Simulation summary

## NbP2 [C2/m], +1% biaxial strain in the (001) plane
N12 results
volume: 15.2 Å^3/atom